DFT results

compound, symmetry, system, functional, remark, result
Ru2Al3, I4/mmm, -, BEEF-vdW, -, DOS within ~0.2 eV of E_F 0.262 states/eV per atom
Ni6Ga2Zn, C2/m, -, GGA-PBEsol, -, DOS within ~0.2 eV of E_F 0.888 states/eV per atom
Ga3AlNSb3, R3m, -, GGA-PBEsol, -, DOS within ~0.2 eV of E_F 0.179 states/eV per atom
Ti3Sn2N5, C2/m, -3% (010) biaxial strain, GGA-PBEsol, -, DOS within ~0.2 eV of E_F 0.462 states/eV per atom; E(ε) − E(0) 20.20 meV per atom; direction-averaged in-plane stress σ_ip (positive for tension) -9.110 GPa
LaY2B6, R-3m, +1% (0001) biaxial strain, r²SCAN, -, DOS within ~0.2 eV of E_F 0.417 states/eV per atom; E(ε) − E(0) 1.035 meV per atom; direction-averaged in-plane stress σ_ip (positive for tension) 1.461 GPa
BaMn2In2, I4/mmm, -, vdW-DF-cx, -, DOS within ~0.2 eV of E_F 1.100 states/eV per atom; maximum local spin moment 3.712 Bohr magnetons
Y3Tl, Pm-3m, +1.5% (111) biaxial strain, OFR2, -, DOS within ~0.2 eV of E_F 1.530 states/eV per atom; mean carrier speed at the Fermi energy 2.162 10⁵ m/s; E(ε) − E(0) 3.684 meV per atom; direction-averaged in-plane stress σ_ip (positive for tension) 1.404 GPa
KSbSe2, P4/mbm, -, MS1, -, DOS within ~0.2 eV of E_F 0.686 states/eV per atom
AgCuCoSn, Pmmm, applied [010]–[100] shear of +4.5%, SG4, -, DOS within ~0.2 eV of E_F 0.643 states/eV per atom; mean carrier speed at the Fermi energy 3.628 10⁵ m/s; E(ε) − E(0) 8.759 meV per atom; shearing stress 4.335 GPa
Ba2PtCuSb2, P-6m2, -, OFR2, -, DOS within ~0.2 eV of E_F 0.445 states/eV per atom
Fe6GaSi, P-6m2, -, GGA-PBEsol, -, DOS within ~0.2 eV of E_F 0.822 states/eV per atom; near-E_F spin polarization -7.97 %; maximum local spin moment 2.065 Bohr magnetons
TiTaNbCo, F-43m, on the lattice of TiTaMoCo, r²SCAN, -, DOS within ~0.2 eV of E_F 0.854 states/eV per atom; mean carrier speed at the Fermi energy 3.018 10⁵ m/s; near-E_F spin polarization -29.32 %; modulus of rigidity (Hill average) 73.56 GPa; Hill-averaged Young's modulus 194.6 GPa; elastic stiffness c11 314.4 GPa
Zr2VS4Se2, Cm, -, MVS, -, DOS within ~0.2 eV of E_F 0.431 states/eV per atom; near-E_F spin polarization 97.68 %; maximum local spin moment 1.255 Bohr magnetons
Ti4AlC2Se, P-6m2, -, r2SCAN+rVV10, -, DOS within ~0.2 eV of E_F 0.249 states/eV per atom
Co2PtNiSi4, Amm2, -, WC, -, DOS within ~0.2 eV of E_F 0.434 states/eV per atom; near-E_F spin polarization -29.94 %; maximum local spin moment 0.258 Bohr magnetons
TaCoCu4, F-43m, -, GGA-PBEsol, -, DOS within ~0.2 eV of E_F 0.413 states/eV per atom
Sc5Pt4Sn, P4/mmm, -, MS-B86bl, -, DOS within ~0.2 eV of E_F 0.562 states/eV per atom
Rh4GaGe3, R3, -, r²SCAN, -, DOS within ~0.2 eV of E_F 0.579 states/eV per atom
La3LuBiSb3, Amm2, +1.5% (001) biaxial strain, GGA-PBEsol, -, DOS within ~0.2 eV of E_F 0.150 states/eV per atom; E(ε) − E(0) 4.554 meV per atom; direction-averaged in-plane stress σ_ip (positive for tension) 1.514 GPa
Na2WBr6, Fm-3m, -, r²SCAN, -, DOS within ~0.2 eV of E_F 1.024 states/eV per atom
MoTi4N5, I4/mmm, constrained to the HfTi4N5 lattice, GGA-PBEsol, -, DOS within ~0.2 eV of E_F 0.459 states/eV per atom; modulus of rigidity (Hill average) 151.3 GPa; Hill-averaged Young's modulus 380.5 GPa; elastic stiffness c11 477.5 GPa; elastic stiffness c12 199.8 GPa; elastic stiffness c13 112.7 GPa
1T-NbSe2, -, +2.4% uniaxial deformation along [11-20], optB88-vdW, -, DOS within ~0.2 eV of E_F 0.669 states/eV per atom; mean carrier speed at the Fermi energy 4.050 10⁵ m/s; E(ε) − E(0) 4.461 meV per atom; stress along the uniaxial loading direction (positive for tension) 2.511 GPa
Pt3Mn4, R3, -, r2SCAN+rVV10, not the ground state, DOS within ~0.2 eV of E_F 0.588 states/eV per atom; near-E_F spin polarization -40.59 %; maximum local spin moment 4.053 Bohr magnetons
Mo4Ru5Al, P4/mmm, applied [100]–[001] shear of +1.5%, OFR2, -, DOS within ~0.2 eV of E_F 0.970 states/eV per atom
BaRhPb3, I4mm, -, r²SCAN, -, DOS within ~0.2 eV of E_F 0.458 states/eV per atom; modulus of rigidity (Hill average) 22.26 GPa; Hill-averaged Young's modulus 59.01 GPa; elastic stiffness c11 94.24 GPa; elastic stiffness c12 31.92 GPa; elastic stiffness c13 42.54 GPa
Ni2W2Si3Ge, P4mm, applied [100]–[001] shear of +4.5%, GGA-PBEsol, -, DOS within ~0.2 eV of E_F 0.737 states/eV per atom; E(ε) − E(0) 3.266 meV per atom; shearing stress 1.814 GPa
Cu5Co3PtNi, P4mm, -, LDA (VWN), -, DOS within ~0.2 eV of E_F 1.111 states/eV per atom; near-E_F spin polarization -64.79 %; maximum local spin moment 1.621 Bohr magnetons
Hf2GaC, R3m, at 2 GPa, SCAN+rVV10, "doubtful: the average over energy may be far from the value at the Fermi level itself, and can even change the other way", DOS within ~0.2 eV of E_F 0.246 states/eV per atom
AuSi4Sb2, C2/m, +1% (001) biaxial strain, DFT-LDA, -, DOS within ~0.2 eV of E_F 0.376 states/eV per atom; E(ε) − E(0) 2.166 meV per atom; direction-averaged in-plane stress σ_ip (positive for tension) 1.583 GPa
Ti4AuC2As, P-6m2, +4.5% uniaxial deformation along [11-20], SOGGA11, -, DOS within ~0.2 eV of E_F 0.715 states/eV per atom; E(ε) − E(0) 12.88 meV per atom; stress along the uniaxial loading direction (positive for tension) 7.045 GPa
MgLa2, I4/mmm, at 6 GPa, BEEF-vdW, -, DOS within ~0.2 eV of E_F 1.108 states/eV per atom; mean carrier speed at the Fermi energy 3.617 10⁵ m/s
CoCu2Al4, Cmmm, -, r²SCAN, -, DOS within ~0.2 eV of E_F 0.273 states/eV per atom